Simulation summary

r2SCAN+rVV10 + SOC predicts that Se_Sn point defect in suspended monolayer 1T-SnSe2 (remark: an unsure charge correction; such values missed their lab check) has a transition level ε(+2/0) measured from the VBM of -0.41 eV, a transition level ε(+2/0) measured down from the CBM of 1.48 eV and a charge-state transition energy E(+2/0) on the absolute vacuum scale of -6.70 eV. Experiment gives Si (Fd-3m) a defect level below the conduction band of 0.5 eV (for Sc, double donor, interstitial). r2SCAN predicts that Sc in an interstitial position in diamond cubic Si (most favourable atomic arrangement for each defect charge) (remark: the spin is unsure) has a transition level ε(+2/+1) measured from the VBM of 0.27 eV, a pressure coefficient of the (+2/+1) transition level relative to the valence band maximum of -14 meV/GPa and a pressure derivative of the (+2/+1) level depth below the conduction-band minimum of -3 meV/GPa. HSE06 on r2SCAN geometries predicts that an extra Bi atom in organosilicate glass (SiCOH) with CH2 as a quarter of its bridges (mean of per-cell minimum-energy sites) (remark: not checked against measurements; the glass is a bond-switching model; inside a band) has a transition level ε(+3/+2) measured from the VBM of -0.05 eV. In experiments on Ga2O3 (β, C2/m), the defect level below the conduction band is 0.8 eV (single crystal, for Fe, acceptor, Fe on Ga site, E2 electron trap, approximate) and the defect level below the conduction band is 0.8 eV (for Fe, deep acceptor, mainly on octahedral Ga(II) site). DD-RSH-CAM predicts that a Fe dopant on a Ga site in monoclinic Ga2O3 (4i Wyckoff site, 6 O neighbours, mean distance 2.00 Å) (remark: less sure for a partly filled d or f shell; the host's gap may be too wide; this method missed its lab check) has a transition level ε(+2/0) measured from the VBM of 1.33 eV, a transition level ε(+2/0) measured down from the CBM of 4.42 eV, a transition level ε(0/-1) measured from the VBM of 5.25 eV and a transition level ε(0/-1) measured down from the CBM of 0.50 eV. HSE06 gives an O monovacancy in quartz (O2Si) (P3221, No. 154) (total magnetic moment 1 μB for q = +1 and 0 μB for q = 0, metastable configuration at q = 0) (remark: one charge is never the lowest (negative U)) a transition level ε(+1/0) measured from the VBM of 4.95 eV and a transition level ε(+1/0) measured down from the CBM of 2.87 eV. DD-r2SCAN gives an In monovacancy in bixbyite In2O3 (Ia-3, No. 206) (In site type: 6 × O at mean 2.18 Å, spin polarization 1 μB at q = -2 and 0 μB at q = -3, metastable minimum used for q = -2) (remark: one charge is never the lowest (negative U)) a transition level ε(-2/-3) measured from the VBM of 2.32 eV and a transition level ε(-2/-3) measured down from the CBM of 1.20 eV. HSE06 gives a Cl dopant on an O site in Dy2O3 (Ia-3, No. 206) (remark: a lower state may be missing; the host's gap may be too narrow; this method missed its lab check; 4f levels left out) a transition level ε(+1/0) measured from the VBM of 4.76 eV and a transition level ε(+1/0) measured down from the CBM of 0.71 eV. HISS gives H in an interstitial position in corundum (Al2O3) (spin state with total moment 0 μB for defect charge +1 and 1 μB for defect charge 0) (remark: one charge is never the lowest (negative U); this method missed its lab check) a transition level ε(+1/0) measured from the VBM of 6.80 eV and a transition level ε(+1/0) measured down from the CBM of 2.65 eV. HSE06 + a hydrogenic model with r2SCAN's band mass predicts that N in an interstitial position in diamond-cubic Ge (remark: an unsure finite-size correction; a lower state may be missing; spin-orbit coupling matters here, and is left out; this method missed its lab check) has a transition level ε(0/-1) measured from the VBM of 0.01 eV and a transition level ε(0/-1) measured down from the CBM of 0.75 eV. r2SCAN with HSE06 band edges predicts that a B dopant on a N site in anosovite-type N5Ta3 (Wyckoff position 4c, coordinated by 4 Ta at an average distance of 2.14 Å) has a transition level ε(+5/+2) measured from the VBM of 1.71 eV, a transition level ε(+5/+2) measured down from the CBM of 0.56 eV, a transition level ε(+2/0) measured from the VBM of 1.99 eV and a transition level ε(+2/0) measured down from the CBM of 0.28 eV. HSE06 gives a F dopant on a C site next to F in an interstitial position in 4H-CSi (most favourable atomic arrangement for each defect charge) (remark: not checked against measurements) a transition level ε(+1/0) measured from the VBM of 2.63 eV, a pressure coefficient of the (+1/0) transition level relative to the valence band maximum of 5 meV/GPa and a pressure derivative of the (+1/0) level depth below the conduction-band minimum of -3 meV/GPa. r2SCAN+rVV10 with HSE06 band edges + a hydrogenic model with r2SCAN's band mass gives interstitial Li in 2H-WS2 (P63/mmc) (remark: a lower state may be missing) a transition level ε(+1/0) measured from the VBM of 1.50 eV and a transition level ε(+1/0) measured down from the CBM of 0.08 eV. HSE06 predicts that a Zn dopant on a Ti site in tausonite (O3SrTi) (remark: the host's gap is unsure) has a transition level ε(+1/-2) measured from the VBM of 0.54 eV and a transition level ε(+1/-2) measured down from the CBM of 2.79 eV. r2SCAN+rVV10 gives a pair of adjacent Te vacancies in the same atomic plane of a freestanding 2H-MoTe2 monolayer (remark: such values missed their lab check) a transition level ε(+1/0) measured from the VBM of -0.12 eV, a transition level ε(+1/0) measured down from the CBM of 1.29 eV, a charge-state transition energy E(+1/0) on the absolute vacuum scale of -5.19 eV, a transition level ε(0/-1) measured from the VBM of 0.68 eV, a transition level ε(0/-1) measured down from the CBM of 0.49 eV and a charge-state transition energy E(0/-1) on the absolute vacuum scale of -4.39 eV. Experimentally, GaP (zincblende, F-43m) has a defect level below the conduction band of 0.082 eV (for Si, donor) and a defect level below the conduction band of 82.1 meV, or 0.0821 eV (for Si, donor). r2SCAN with HSE06 band edges predicts that a Si dopant on a Ga site in zincblende GaP (F-43m, No. 216) (remark: not converged with the cell's size; this method missed its lab check) has a transition level ε(+1/0) measured from the VBM of 2.00 eV and a transition level ε(+1/0) measured down from the CBM of 0.25 eV. r2SCAN+rVV10 gives an interstitial of Ga within the atomic layer of free-standing single-layer GaTe (remark: the same atoms are lower as another defect; one charge is never the lowest in HSE06 (negative U); such values missed their lab check) a transition level ε(+1/0) measured from the VBM of 1.21 eV, a transition level ε(+1/0) measured down from the CBM of 0.64 eV, a charge-state transition energy E(+1/0) on the absolute vacuum scale of -4.33 eV, a transition level ε(0/-1) measured from the VBM of 1.21 eV, a transition level ε(0/-1) measured down from the CBM of 0.63 eV and a charge-state transition energy E(0/-1) on the absolute vacuum scale of -4.32 eV. DD-r2SCAN gives Al on Zn's site next to a vacancy of Zn in wurtzite ZnO (P63mc) (in its lowest form at each charge) (remark: not checked against measurements) a transition level ε(0/-1) measured from the VBM of 1.31 eV, a pressure coefficient of the (0/-1) transition level relative to the valence band maximum of -13 meV/GPa and a pressure derivative of the (0/-1) level depth below the conduction-band minimum of 29 meV/GPa. rev-vdW-DF2 gives a vacancy of Se in free-standing monolayer GaSe (remark: such values missed their lab check) a transition level ε(0/-1) measured from the VBM of 1.77 eV, a transition level ε(0/-1) measured down from the CBM of 0.09 eV, a charge-state transition energy E(0/-1) on the absolute vacuum scale of -4.25 eV, a transition level ε(-1/-2) measured from the VBM of 2.41 eV, a transition level ε(-1/-2) measured down from the CBM of -0.55 eV and a charge-state transition energy E(-1/-2) on the absolute vacuum scale of -3.60 eV. DD-RSH-CAM predicts that Re on Ga's site in wurtzite GaN (P63mc) (remark: spin-orbit coupling matters here, and is left out; less sure for a partly filled d or f shell) has a transition level ε(+1/0) measured from the VBM of 3.23 eV and a transition level ε(+1/0) measured down from the CBM of 0.40 eV. HSE06 predicts that interstitial B in CaF2 (Fm-3m) (remark: a lower state may be missing; the host's gap may be too narrow; this method missed its lab check) has a transition level ε(+3/+1) measured from the VBM of 5.72 eV, a transition level ε(+3/+1) measured down from the CBM of 3.72 eV, a transition level ε(+1/0) measured from the VBM of 6.59 eV, a transition level ε(+1/0) measured down from the CBM of 2.85 eV, a transition level ε(0/-1) measured from the VBM of 7.14 eV and a transition level ε(0/-1) measured down from the CBM of 2.30 eV. DD-RSH-CAM predicts that a Re dopant on a Ta site in B-O5Ta2 (remark: spin-orbit coupling matters here, and is left out; less sure for a partly filled d or f shell; a charge may not be stable) has a transition level ε(+1/0) measured from the VBM of 3.20 eV, a transition level ε(+1/0) measured down from the CBM of 2.45 eV, a transition level ε(0/-1) measured from the VBM of 3.40 eV, a transition level ε(0/-1) measured down from the CBM of 2.25 eV, a transition level ε(-1/-2) measured from the VBM of 5.05 eV and a transition level ε(-1/-2) measured down from the CBM of 0.60 eV. r2SCAN+rVV10 predicts that Ti on Hf's site in free-standing monolayer 1T-HfSe2 (remark: the carrier is lower when delocalised; such values missed their lab check) has a transition level ε(+2/0) measured from the VBM of -0.80 eV, a transition level ε(+2/0) measured down from the CBM of 1.75 eV and a charge-state transition energy E(+2/0) on the absolute vacuum scale of -6.69 eV. DD-r2SCAN predicts that a N substitutional next to a vacancy in cubic diamond (C) (most favourable atomic arrangement for each defect charge) has a transition level ε(0/-1) measured from the VBM of 2.80 eV, a pressure coefficient of the (0/-1) transition level relative to the valence band maximum of -2 meV/GPa and a pressure derivative of the (0/-1) level depth below the conduction-band minimum of 7 meV/GPa. r2SCAN gives interstitial O in a non-crystalline In-Ga-Zn mixed oxide (In:Ga:Zn = 3:1:2 by moles of metal) (peroxo site, q = 0 geometry: d(O–Ga) = 1.89 Å, d(O–In) = 2.25 Å, d(O′–In) = 2.29 and 2.31 Å) (remark: a learned potential made the glass; not checked against measurements, and a related check on crystals missed; one site in one model) a transition level ε(0/-2) measured from the VBM of 0.50 eV.